Calculated properties

formula	symmetry	method	bulk resistivity times mean free path along the axis where the product is largest [×10⁻¹⁶ Ω m²]
Ru₂CuAl₃	Cmmm	r2SCAN	19.7
YRh₂Ge₂	P4/nmm	r2SCAN	21.9
MoRh₆Pt₂	C2/m	r2SCAN	9.31
HfPt₂Zn	I4/mmm	r2SCAN	84.8